Simulation summary

1. cubic rhodium (space group Fm-3m, #225), (111) cleavage through a layer of substitutional Co on Rh sites, Co coverage 4.0 atoms nm⁻² or 1 per 4 primitive 1×1 cells of the plane, no net cell charge, cut through a 2.19 Å interlayer gap, Co embedded in the bulk before separation: DFT-r2SCAN (remark: r2SCAN probably overstates the clean faces' magnetism) q_Bader(Co) 0.52 e, nearest Co–Rh separation 2.66 Å, local magnetic moment on Co 2.28 μ_B, out-of-plane expansion at the sheet -0.01 Å
2. pristine cobalt (0001) substrate, surface Co atom (bonded to 9 Co, and to C of the adsorbate; 0.2 Å above the adsorbate-free surface's top heavy atom) beside intact adsorbed MgCp2, surface concentration Γ = 1.19 nm⁻²: r²SCAN on r²SCAN+rVV10 geometries (remark: partly dissociated, with a bond stretched by over 18%; at best metastable, as a reacted form is lower) initial-state Bader charge of Co (no core hole) 0.08 e, Co Bader charge (core-hole state, incl. hole charge) -0.02 e, Co local magnetic moment (spin part, ground state) 1.83 μ_B, on-site spin magnetic moment μs of Co (XPS final state, with core hole) 0.48 μ_B
3. single interstitial Co atom in a-GeSe, charge state +3, averaged over the lowest-energy site in each cell: DFT-r2SCAN (remark: a learned potential made the glass) QTAIM charge of Co 0.27 e, M_tot 0.0 μ_B
4. hexagonal ruthenium (space group P63/mmc, #194), Co solute atom at an Ru lattice site, coherent TB on (10-11),: DFT-r2SCAN net Bader charge on Co at the tighter of the fault-plane sites 0.15 e, Co nearest-neighbour distance at the tighter fault-plane site 2.493 Å, cobalt Bader net charge away from the fault (bulk-like site) 0.19 e, Co nearest-neighbour distance far from the fault plane 2.627 Å, relaxation volume Ω_rel in the bulk-like region distant from the fault -2.3 Å^3
5. cubic trinickel silicide (space group Pm-3m, #221), interstitial cobalt diffusion: DFT-r2SCAN q_Bader(Co) at the transition state -0.64 e, transition-state cobalt magnetic moment 1.14 μ_B, defect relaxation volume in the saddle-point configuration 19.6 Å^3, minimum Co-Ni distance at the transition state 2.08 Å, minimum Co-Si distance at the transition state 2.14 Å